First-principles data

Formula  Case  Theory  Remark  Mean energy of the second-lowest majority-spin W d level in the conduction band (above the valence band edge) [eV]  Bottom of the second-lowest majority-spin W d level in the conduction band (above the valence band edge) [eV]  Top of the second-lowest majority-spin W d level in the conduction band (above the valence band edge) [eV]  Filling of the second-lowest majority-spin W d level in the conduction band [%]  Share on W of the second-lowest majority-spin W d level in the conduction band [%]
InGaZnO4 (R3m) with W on 11.1% of the Zn sites (1.4×10²¹ cm⁻³)  crystal with Ga and Zn in separate layers, periodic array of neutral dopants, at the undoped r2SCAN lattice, site symmetry m, no spin-orbit coupling  TASK on r2SCAN geometries  not checked against measurements  5.00  4.94  5.05  0.0  64
SnO2 (P42/mnm) with W on 4.17% of the Sn sites (1.1×10²¹ cm⁻³)  periodic array of neutral dopants, at the undoped r2SCAN lattice, no spin-orbit coupling  TASK on r2SCAN geometries  not checked against measurements; dopant states pin the Fermi level, so the carrier count is an estimate  4.06  4.04  4.08  0.0  71
W-doped SnO2 (P42/mnm, 3.12% of Sn sites substituted, 8.6×10²⁰ cm⁻³)  periodic dopants in charge state q = 0, undoped lattice parameters from r2SCAN, w/o SOC  LAK on r2SCAN geometries  not checked against measurements  3.29  3.28  3.31  3  69
W-doped InGaZnO4 (R3m, 25% of Zn sites substituted, 3.1×10²¹ cm⁻³)  ordered uncharged dopants of point symmetry m, crystal with separate gallium and zinc layers, r2SCAN-optimized lattice of the undoped material, spin-orbit effects ignored  r²SCAN  not checked against measurements; another form is close in energy, and other methods may prefer it; its carriers are neither clearly free nor bound; the valence band edge is ill-defined  4.32  3.99  4.59  0.0  53